Simulation summary

PbMgSe$_2$ (space group Pmmn, #59) / r²SCAN+rVV10 / maximum first-shell bond length around magnesium: 2.591 Å
MgSn$_3$PbSe$_5$ (space group Cm, #8), uniaxially strained by -0.5% along [001] / hybrid DFT (HSE06) / maximum first-shell bond length around magnesium: 2.849 Å
inverse spinel Mg2TiO4 (space group Imma), +3% biaxial strain in the (010) plane / DFT-PBEsol / maximum first-shell bond length around magnesium: 2.168 Å / out-of-plane strain normal to (010): -1.533 %
MgTa2S4 (space group Imm2), at 12 GPa / hybrid DFT (HSE06) / maximum first-shell bond length around magnesium: 2.499 Å / relative volume change: -9.086 %
Mg$_2$CdI$_6$ (space group C2/m, #12), at p = 4 GPa / HSE06+D3 / maximum first-shell bond length around magnesium: 2.852 Å / relative volume change: -15.93 %
Mg$_2$PbZnTe$_4$ (space group Pm, #6), uniaxially strained by +1.5% along [100] / DFT (r2SCAN) / maximum first-shell bond length around magnesium: 2.951 Å / mean transverse strain ε$_{trans}$: -0.297 %
Mg$_3$MoN$_3$ (space group Cmcm, #63), biaxially strained by +0.8% in the (001) plane / DFT (r2SCAN) / maximum first-shell bond length around magnesium: 2.293 Å / out-of-plane strain normal to (001): -0.629 %
Mg4TeSeS10 (space group P-1), under an applied pressure of 1 GPa / DFT (r2SCAN) / maximum first-shell bond length around magnesium: 3.100 Å / relative volume change: -2.124 %
MgB$_4$ (space group Pnma, #62) / hybrid DFT (HSE06) / maximum first-shell bond length around magnesium: 2.474 Å
Mg$_2$TiSiN$_4$ (space group Pmn2$_1$, #31) / hybrid DFT (HSE06) / maximum first-shell bond length around magnesium: 2.122 Å
Mg2Ni2Si3 (space group C2/m), +1% uniaxial strain along [100] / DFT (r2SCAN) / maximum first-shell bond length around magnesium: 3.093 Å / mean transverse strain ε$_{trans}$: -0.154 %
MgNiGaO$_4$ (space group Imma, #74), biaxially strained by +0.5% in the (100) plane / DFT (r2SCAN) / maximum first-shell bond length around magnesium: 2.040 Å / out-of-plane strain normal to (100): -0.384 %
MgZnSSe (space group Pm, #6), biaxially strained by +0.8% in the (001) plane / DFT-PBEsol / maximum first-shell bond length around magnesium: 2.559 Å / out-of-plane strain normal to (001): -0.646 %
β-MgMoO$_4$, biaxially strained by -2.25% in the (001) plane / hybrid DFT (HSE06) / maximum first-shell bond length around magnesium: 2.178 Å / out-of-plane strain normal to (001): 1.467 %